compound  space group  system  functional  remark  ⁹¹Zr Fermi contact term A_iso [MHz]
monoclinic ZrO2  P21/c  Cl on O's site next to Mg on Zr's site, charge -2, spin 1/2, on the O site with 3 Zr at a mean 2.09 Å, about C1 symmetry, nucleus: Zr with 7 O at 2.04 to 2.30 Å, 5.63 Å from the atom with the most spin  PBEsol on HSE06 geometries  hardly checked against measurements for such a metal; much of the isotropic part may be the PAW potential's error; the isotropic part is numerically unsure by about 3 MHz; the orbital term is left out, and may be large; the isotropic part lacks core polarization  -6.89